{"compound": "amorphous Ga-Zn-O with Ga:Zn = 1:2", "system": "O atom (bonded to 1 Ga and 3 Zn; 3.74 Å from the defect) at interstitial H (charge -1; as a hydroxyl; nearest metals Zn at 2.4 Å, Ga at 2.6 Å, Zn at 2.6 Å, Ga at 2.6 Å and Zn at 3.0 Å)", "method": "HSE06 on r2SCAN geometries", "remark": "such values missed their lab check; a learned potential made the glass; metals trap two of the electrons, and in HSE06 such forms are almost never as stable as charge +1", "¹⁷O quadrupolar coupling constant C_Q [MHz]": 2.26}
{"compound": "TiSi₂", "space_group": "Cmcm, #63", "system": "mode I cleavage on (110), C49 structure, axes a < c < b, cut between atomic planes 0.70 Å apart, with Ti outermost on both sides", "method": "DFT-r2SCAN", "remark": "r2SCAN probably overstates the clean faces' magnetism", "cohesive stress at a rigid separation of 1.05 Å [GPa]": 21.0, "cohesive stress at a rigid separation of 1.4 Å [GPa]": 14.1, "cohesive stress at a rigid separation of 1.9 Å [GPa]": 7.69, "cohesive stress at a rigid separation of 2.6 Å [GPa]": 3.86, "cohesive stress at a rigid separation of 3.6 Å [GPa]": 1.50}
{"compound": "gaseous Si(GeH3)F3", "system": "name: trifluoro(germyl)silane", "method": "binary-encounter-Bethe (BEB) theory on G0W0 levels//ωB97X-D3(BJ)", "remark": "not checked against measurements", "electron-impact total ionization cross section (TICS) at 12 eV [Å²]": 0.0165, "electron-impact total ionization cross section (TICS) at 15 eV [Å²]": 0.681, "electron-impact total ionization cross section (TICS) at 20 eV [Å²]": 2.51, "electron-impact total ionization cross section (TICS) at 30 eV [Å²]": 5.88, "electron-impact total ionization cross section (TICS) at 50 eV [Å²]": 8.82, "electron-impact total ionization cross section (TICS) at 70 eV [Å²]": 9.71}
{"compound": "2H-MoS₂", "system": "rhenium–hydrogen defect pair (Re_Mo–Hᵢ), 2H polytype, at the measured lattice, charge 0", "method": "DFT-r2SCAN", "remark": "such values missed their lab check, which had only other elements", "initial-state S 2p core-level shift (CLS) in binding energy vs. pristine bulk, mean over 2 atoms 4.1 Å from the defect centre [eV]": 0.11, "Mo 3d initial-state CLS (binding-energy scale, perfect-crystal reference) of one atom at a distance of 4.7 Å from the defect centre [eV]": -0.01, "S 2p initial-state CLS (binding-energy scale, perfect-crystal reference) of one atom at a distance of 5.2 Å from the defect centre [eV]": 0.01}
{"compound": "Si", "space_group": "Fd3̄m, #227", "system": "Na interstitial at the 90° Shockley partial dislocation, Burgers vector 1/6⟨112⟩, line along ⟨110⟩, glide plane (111), core structure: glide set, with the single-period reconstruction, one defect per 15.4 Å of line", "method": "DFT-r2SCAN", "remark": "this method missed its lab check; the clean core has a lower form, which was corrected for", "defect–dislocation interaction energy, attraction counted as positive, Fermi energy 0.08 eV above the valence band edge [eV]": 1.34, "defect–dislocation interaction energy, attraction counted as positive, Fermi energy 0.59 eV above the valence band edge [eV]": 1.34}
{"compound": "diffusion of the Co vacancy along the Σ11 (113)[1-10] symmetric tilt grain boundary in fluorite CoSi2", "method": "DFT-PBEsol", "remark": "not checked against measurements", "[11̄0] migration barrier [eV]": 2.01}
{"compound": "alpha-Ga₂O₃", "system": "nickel interstitial defect (Niᵢ), charge +2, 2 unpaired electrons, no free-carrier scattering, 1e20 defects/cm³, averaged over directions", "method": "r2SCAN + T-matrix and Boltzmann transport", "remark": "this method missed its lab check on dopants that give free carriers; the defect's scattering is probably a little low; leaves out scattering by the defect's spin or reorientation", "k_L (T = 200 K) [W m⁻¹ K⁻¹]": 20.6, "k_L (T = 400 K) [W m⁻¹ K⁻¹]": 10.1, "k_L (T = 600 K) [W m⁻¹ K⁻¹]": 6.90}
{"compound": "amorphous SiO₂ with 4.1 OH groups/nm²", "system": "Si atom (in C3H9OSi; bonded to H, O and C, and to O of the surface) of the adsorbed product of the step O-H* + SiHMe(OEt)2 → O-SiHMe(OEt)* + EtOH, coverage 0.69 per nm²", "method": "r2SCAN+rVV10", "remark": "one small patch, and a learned potential made the glass; the surface is metastable, as it has a lower form; the product may have lower forms", "bond length d(Si-H) [angstrom]": 1.48, "bond length d(Si-O) [angstrom]": 1.66, "bond length d(Si-C) [angstrom]": 1.84, "Si–O bond length to the surface [angstrom]": 1.64, "z coordinate relative to the highest non-hydrogen atom of the slab without adsorbate [angstrom]": 0.8}
{"compound": "hafnium on the aluminum site near the interface of a-HfO₂ on a-Al₂O₃", "system": "1.1 Å into the amorphous Al2O3 from interface 1, at a site bonded to 5 O", "method": "DFT-HSE06", "remark": "one site in one model; a metastable level; the glass itself may hold the carrier; this method missed its lab check", "vertical CTL (0 → +1) referenced to the VBM of a-HfO₂ [eV]": 3.59, "relaxation energy after the vertical transition from charge 0 to +1 [eV]": 1.60, "configuration coordinate displacement ΔQ for the +1/0 transition [amu^½ Å]": 5.9}
{"compound": "bare GaP(110)", "system": "etch step PF3(g) → F (on 1 Ga) + PF2 (on 1 P) (PF3 breaking its P-F bond), 1.25 nm² cell", "method": "HSE06-D3(BJ)//r2SCAN+rVV10", "remark": "not checked against measurements", "adsorption energy before reaction (negative if bound) [eV]": -0.59, "product energy with respect to the separated reactants [eV]": -0.34}
{"compound": "an O vacancy holding one H in amorphous In-Mg oxide (In:Mg = 5:1)", "system": "charge -1, with H bonded to In at 1.92 Å, In at 1.98 Å, and 2.42 Å from the nearest O", "method": "DFT-r2SCAN", "remark": "a learned potential made the glass; this method's wavenumbers just missed their lab check", "highest harmonic vibrational frequency of H [1/cm]": 1306, "Bader net charge on hydrogen [e]": -0.47}
{"compound": "amorphous In-Zn-O with In:Zn = 1:3", "system": "Zn atom (bonded to 4 O; 2.08 Å from the defect) at an O vacancy with one H 3.5 Å away (charge -1; as H on metal; the missing O was bonded to 1 In and 3 Zn; the metals nearest to the vacant site are Zn at 1.5 Å, Zn at 2.0 Å, Zn at 2.1 Å, In at 2.1 Å and In at 3.5 Å)", "method": "DFT-r2SCAN", "remark": "such values missed their lab check; a learned potential made the glass; it may ionize in a larger cell; metals trap two of the electrons, and in HSE06 such forms are almost never as stable as charge +1; the sign means little, as η is near 1", "⁶⁷Zn NQCC (C_Q) [MHz]": -29.6, "electric field gradient asymmetry parameter": 0.91}
{"compound": "4H-SiC", "system": "substitutional rhodium impurity at the silicon site (Rh_Si), 4H polytype, charge -1, spin 1, on the hexagonal site of Si, about Cs symmetry, nucleus: Si with 4 C at 1.85 to 1.89 Å, 3.08 Å from the atom with the most spin, mean of 2 alike", "method": "DFT-HSE06", "remark": "the ground state is unsure", "net spin within the atom's Voronoi cell [electrons]": 0.029, "N_s↑ − N_s↓ in the atom's PAW sphere [electrons]": 0.002, "l = 1 component of the spin population in the atom's PAW sphere [electrons]": 0.002, "d-orbital spin population in the atom's PAW sphere [electrons]": 0.007}
{"compound": "H transfer from adsorbed N₂H₄ to the surface, leaving adsorbed NH₂NH, on Rh(111) already bearing 1.9 MeCp ligands per square nanometer", "system": "1.57 nm² cell", "method": "optB88-vdW//rev-vdW-DF2", "remark": "not checked against measurements", "reaction energy relative to isolated adsorbed species, without coadsorbate interactions [eV]": -0.31}
{"compound": "Cl on O's site in amorphous InGaZnO4 of low density (5.24 g/cm³)", "method": "DFT-r2SCAN", "remark": "a learned potential made the glass; not checked against measurements; only 4 of 8 sites gave a value; a lower hop is often missed; one hop doesn't show how mobile it is; the sites that gave a value needn't be typical", "σ over sites of the minimum single-hop migration barrier, Cl at q = +1 [eV]": 0.79}
{"compound": "reaction HCl* → Cl* + H* on Al-terminated D023-ZrAl₃(110)", "method": "RPBE//rev-vdW-DF2", "remark": "not checked against measurements", "reaction energy relative to isolated adsorbed species, without coadsorbate interactions [eV]": -1.66}
{"compound": "amorphous In-Zn oxide (In:Zn = 1:2)", "system": "In atom (bonded to 5 O; to 4 O without the defect; 2.98 Å from the defect) at an O vacancy holding one H (charge +1; as H on metal; the missing O was bonded to 1 In and 3 Zn; nearest metals Zn at 1.9 Å, Zn at 1.9 Å, In at 2.4 Å, Zn at 2.8 Å and In at 3.0 Å)", "method": "LAK on r2SCAN geometries", "remark": "such values missed their lab check, which had only other elements; a learned potential made the glass; includes a lasting rearrangement of the glass", "C_Q (e²qQ/h) of ¹¹⁵In [MHz]": -282}
{"compound": "θ-Al2O3", "space_group": "C2/m", "system": "N on O's site next to Si on Al's site, charge +1, spin 1/2, on the Al site with 4 O at a mean 1.77 Å and the O site with 3 Al at a mean 1.79 Å, about C1 symmetry, nucleus: Al with 5 O at 1.87 to 2.00 Å and 1 N at 1.97 Å, 1.97 Å from the atom with the most spin", "method": "DFT-HSE06", "e²qQ/h of ²⁷Al [MHz]": 3.83, "asymmetry parameter η": 0.54, "net spin within the atom's Voronoi cell [electrons]": -0.004, "N_s↑ − N_s↓ in the atom's PAW sphere [electrons]": -0.003, "l = 1 component of the spin population in the atom's PAW sphere [electrons]": -0.004}
{"compound": "Rh substituting for one Ru atom in the first layer of the Ru(101̄1) surface", "method": "rev-vdW-DF2", "h_Rh above the clean-surface top atomic plane [angstrom]": 0.04, "off-site relaxation distance of rhodium [angstrom]": 0.05, "closest rhodium–ruthenium contact distance [angstrom]": 2.59, "net charge on rhodium (Bader partitioning) [e]": -0.22, "maximum atomic displacement d_max in the host [angstrom]": 0.02}
{"compound": "Ni at the Σ11 (332)[1-10] symmetric tilt grain boundary in bcc Mo", "system": "substituting for Mo, 4.3 solute atoms per nm²", "method": "PBEsol + Landauer transport", "remark": "the same calculation in r2SCAN missed its lab check on pure metals' clean boundaries; may not be converged", "additional specific resistance due to the solute [fΩ m²]": -0.020, "AR [fΩ m²]": 0.866, "mean electron reflectivity [%]": 51.9, "Landauer conductance per unit area [×10¹⁵ S/m²]": 0.5993}
{"compound": "amorphous Ga-Zn-O with Ga:Zn = 1:5", "system": "O atom (neighbours Ga at 1.83 Å (which has 4 O), Zn at 1.95 Å (4 O), Zn at 2.04 Å (4 O), Zn at 2.10 Å (5 O)), defect-free, quenched sample 2, 1 eV broadening, energy scale calibrated to ZnO's measured peak", "method": "r2SCAN with half a core hole", "remark": "such values missed their lab check; a learned potential made the glass", "energy of the 5th of 5 peaks in the oxygen K-edge X-ray absorption spectrum [eV]": 545.7}
{"compound": "diamond-cubic Ge", "space_group": "Fd-3m", "system": "vacancy of Ge next to interstitial F, at the measured lattice, charge 0, spin 1/2, about Cs symmetry, nucleus: Ge with 4 Ge at 2.44 to 2.47 Å, 6.08 Å from the atom with the most spin, mean of 2 alike", "method": "PBEsol on HSE06 geometries", "remark": "sensitive to the k-mesh; the isotropic part lacks core polarization", "isotropic component of the germanium-73 hyperfine tensor [MHz]": -17.7, "uniaxial part (A∥ − A_iso)/2 of the Ge-73 hyperfine tensor [MHz]": -0.62}
{"compound": "amorphous 3:2:1 indium-gallium-zinc oxide", "system": "In atom (bonded to 6 O; 3.96 Å from the defect) at an O vacancy with two H 2.1 and 4.1 Å away (charge +2; as one H on metal and a hydroxyl; the missing O was bonded to 1 In and 2 Ga; the metals nearest to the vacant site are Ga at 2.4 Å, In at 2.5 Å, Ga at 2.6 Å, In at 3.2 Å and In at 3.3 Å)", "method": "HSE06 on r2SCAN geometries", "remark": "such values missed their lab check, which had only other elements; a learned potential made the glass", "C_Q (e²qQ/h) of ¹¹⁵In [MHz]": 140}
{"compound": "O-deficient perovskite BaTiO₃ with 1 O-site vacancy and 2 O-site N per 8 f.u.", "system": "lowest arrangement found, stress-free, space group P1", "method": "DD-PBE0 on r2SCAN+rVV10 geometries", "remark": "not checked against measurements", "calculated band gap [eV]": 2.98}